Calculated properties

When Sb substituting for Se in cubic Na3PSe4 (I-43m) (1 in 16) is calculated with TASK, the net spin moment of the cell is 1 μB and the largest spin moment on one atom is 0.329 μB.

When a Sr2Ag2NiO2Se2(1 0 0) slab (I4/mmm) (5.9 Å slab) is calculated with HISS, the largest spin moment on one atom is 1.742 μB.

When Nb(V) in ZrV2B2 (I4/mmm) (1 in every 10 substituted) is calculated with r²SCAN, the density of states within about 0.4 eV of the Fermi level is 0.487 states/eV per atom.

We ran SevenNet-0 (machine-learned potential) on neutral Va(Ga) (site 1 of 4) in InGa4NAs4 (R3m) (pure-element reservoirs, 40-atom supercell) and found that its formation energy is 1.58 eV.

We ran r²SCAN on a CaAu2Si2(1 0 0) slab (I4/mmm) (10.8 Å slab) and found that its calculated band gap is 0.00 eV.

When a SrCaCu2P2(11-20) slab (P-3m1) (4.0 Å slab) is calculated with r²SCAN+rVV10, the electron affinity is 2.51 eV.

We ran r²SCAN on Ga substituting for Al in Ag2Zn3Al2 (C2/m) (1 in 8) and found that its lattice constant a is 8.636 Å, its lattice constant b is 3.814 Å, its lattice constant c is 6.694 Å, its mean distance from the doped site to its 12 nearest neighbours is 2.860 Å and its change in volume per atom is 0.171 %.

We ran r²SCAN on a CaYAuSn(1 1 0) slab (F-43m) (5.2 Å slab) and found that its calculated smallest direct gap is 0.607 eV.

We ran PBEsol+D3(BJ) on a neutral Ga-on-Te antisite (site 4 of 4) in InGa4Te7 (Pmn21) (24-atom cell, from the pure elements) (remark: doubtful: it includes the strain energy of another functional's geometry) and found that its formation energy is 0.96 eV.

We ran GGA-PBEsol on NpAsTe (P4/nmm) and found that its density of states within about 0.2 eV of the Fermi level is 2.624 states/eV per atom, its spin polarisation near the Fermi level is 92.37 % and its largest spin moment on one atom is 3.402 μB.

We ran r²SCAN+D4 on In substituting for Hg in Cd3HgS4 (Pm) (1 in 4) and found that its calculated widest gap near the Fermi level is 1.141 eV and its calculated gap between filled and empty levels is 0.000 eV.

When an AlSnS2(1 0 0) slab (I4/mcm) (3.9 Å slab) is calculated with HSE, the calculated band gap is 0.00 eV.

We ran rVV10 on a 2D form of CuSe2Cl (P2_1/c) (1L) and found that its cleavage energy is 0.35 J/m2.

When neutral Pb(Pd) in Cs2PbPdCl6 (Fm-3m) (pure-element reservoirs, 40-atom supercell) is calculated with r²SCAN, the formation energy is -1.64 eV.

We ran GGA-PBEsol on Pd3Al (Pm-3m) and found that its bulk modulus is 191 GPa.

We ran r²SCAN+D3(BJ) on a Cs4RhO4(1 0 0) slab (I4/m) (4.3 Å slab) (remark: not the ground state) and found that its net magnetic moment is 0.33 μB/atom.

We ran GGA-PBEsol on As(Mg) in magnesium peroxide (Pa-3) (1 in every 16 substituted) and found that its net spin moment of the cell is 1 μB.

We ran GGA-PBEsol on the (10-10) surface of ScTiNi (P-62m) (9.1 Å film) and found that its work function is 3.55 eV.

When a BaSrMgAs2(1 0 0) slab (Cmc2_1) (9.0 Å slab) is calculated with PET-MAD-S 1.6 (machine-learned potential), the surface energy is 0.88 J/m2.

We ran WC on AgSn4 (Ccce) and found that its density of states within about 0.4 eV of the Fermi level is 0.474 states/eV per atom.

When Rh5CuAl6 (Immm) is calculated with SevenNet-l3i5 (machine-learned potential), the formation energy is -0.98 eV/atom.

We ran optB86b-vdW on a BeCdO2(1 1 0) slab (I-42d) (8.2 Å slab) and found that its electron affinity is 4.31 eV.

We ran r²SCAN+rVV10+SOC on a BaCaS2(11-20) slab (P6_3/mmc) (10.4 Å slab) and found that its surface energy is 0.86 J/m2.

We ran PET-OMat-S (machine-learned potential) on a neutral Nb vacancy (4-fold site) in Nb5Ga2Sb (I4/mcm) (32-atom cell, from the pure elements) and found that its formation energy is 2.39 eV.

We ran HISS on C(B) in Zr3InB (Pm-3m) (25% C doping) and found that its density of states within about 0.4 eV of the Fermi level is 0.404 states/eV per atom.

We ran optB86b-vdW on SrMg2Cu2Sn2 (R-3m) and found that its density of states within about 0.2 eV of the Fermi level is 0.237 states/eV per atom.

We ran TM on I(Se) (next to 2 Ca and 4 La) in CaLa3Se4 (Cmmm) (1 in every 16 substituted) (remark: doubtful: it includes the strain energy of another functional's geometry) and found that its substitution energy is 1.76 eV.

We ran r²SCAN+rVV10 on Mn(Mg) (next to 12 Cu and 4 Mg) in SrMg3Cu8 (P3m1) (1 in every 9 substituted) and found that its substitution energy is 0.36 eV.

We ran rVV10 on neutral Va(Nb) (next to 4 S and 2 Se) in NbMoS2Se2 (Imm2) (pure-element reservoirs, 24-atom supercell) and found that its formation energy is 4.56 eV.

When a ZrRuPdGa(1 0 0) slab (I-4m2) (6.3 Å slab) is calculated with HSEsol, the density of states within about 0.2 eV of the Fermi level is 0.602 states/eV per atom.

When Sn(Zr) (site 1 of 2) in Zr2Ti3NbN6 (P3m1) (1 in every 8 substituted) is calculated with r²SCAN, the substitution energy is 6.48 eV.

We ran AM05 on a CaMgYZn(1 1 0) slab (F-43m) (10.4 Å slab) (remark: doubtful: it includes the strain energy of another functional's geometry) and found that its surface energy is 1.01 J/m2.